{"formula": "(101)-oriented Br4 Cl2 Cs2 Po1 surface", "sg": "I4/mmm", "case": "12.5 Å thin film", "xc": "GGA-PBEsol", "VBM depth below vacuum [eV]": 6.36}